Simulation summary

r2SCAN+U gives Li15CuNi4(PO4)8 (P1) (remark: the magnetic order is undecided) a net magnetic moment μ of 0.1 μB per atom.
r2SCAN predicts that CaBiO(PO4) (P21/c) has a V/N of 15 Å³/atom.
r2SCAN+rVV10 gives Cd3SF4 (R-3m) a hydrogenic donor ionization energy ED of 34.9 meV, a hydrogenic donor radius of 17.8 Å and a static dielectric constant for point-charge screening of 11.5.
r2SCAN gives gallium(III) arsenate (P2/c) a net magnetic moment μ of 0.0 μB per atom.
r2SCAN predicts that MgBeSi2O3N2 (P63/mmc) has an E_form of -2.2 eV atom⁻¹.
rev-vdW-DF2 predicts that RuOsS4 (P21/c) has an E_form of -0.6 eV atom⁻¹.
HSE06, as a correction to r2SCAN+rVV10 predicts that the (010) Cd3(SH)S2Cl surface (Pmn21) has an ionization energy of the lowest-energy surface (HSE06) of 6.87 eV and an EA (HSE06) of 3.99 eV.
r2SCAN predicts that SrRhO3 (Pnma) has a theoretical density of 6.53 g/cm^3, an E_compound − E_competing phases of 20 meV atom⁻¹, a cohesive energy of 4.97 eV atom⁻¹ and a N(EF) of 0.41 per eV per atom.
r2SCAN+rVV10 gives the (10-13) Sr2AgAsTe surface (P63/mmc) an E_surf of 0.9 J m-2.
r2SCAN predicts that Tm3Ni6Zn2 (Im-3m) has a theoretical density of 9.86 g/cm^3, an E_compound − E_competing phases of -16 meV atom⁻¹ and a N(EF) of 0.39 per eV per atom.
r2SCAN+rVV10 predicts that Th2C (R-3m) has a calculated Eg of 0.0 eV.
r2SCAN predicts that the (010) surface of Hf12O23 (P1) has an E_surf of 1.5 J m-2.
HSE06 gives RbNaGe2O5 (P21) a calculated direct band gap of 4.92 eV, a calculated SOC-corrected band gap of 4.92 eV, a theoretical density of 3.68 g/cm^3 and an E_compound − E_competing phases of 11 meV atom⁻¹.
r2SCAN+D4 gives Bi20Se3 (R-3m) a net magnetic moment μ of 0.0 μB per atom.
the study of a defect (r2SCAN+rVV10, along one configuration coordinate) gives Li on Mg's site in Mg4CrN4Se (I-4) a defect Huang-Rhys factor S of 6.8.
r2SCAN predicts that Pb3Hf2O10 (Pbcn) has a compression modulus of 152 GPa.
HSE06 gives Zn4PdO6 (C2/m) a calculated Eg of 2.8 eV.
r2SCAN+rVV10 predicts that the (210) LiVIr2 surface (Fm-3m) has an E_surf of 3.2 J m-2.
PBEsol gives Au2Ta4N3 (P63/mmc) an E_form of -0.9 eV atom⁻¹.
r2SCAN predicts that Pr2AlO3N (Immm) has a V/N of 13 Å³/atom.
r2SCAN+rVV10 gives the (01-18) surface of Ba3SrTe2Se2 (R-3m) an adsorption energy of undissociated H2S with the run's XC functional of -0.58 eV.
r2SCAN+U predicts that the (0001) CaFe2Sb2(PO4)6 surface (R-3) has an ionization potential (IP) of 8.3 eV.
PBEsol gives MnNb2O3 (P4/mmm) a theoretical density of 6.92 g/cm^3, an E_compound − E_competing phases of 141 meV atom⁻¹ and a N(EF) of 0.30 per eV per atom.
r2SCAN gives Li6UZr2N6 (P-31m) a compression modulus of 131 GPa.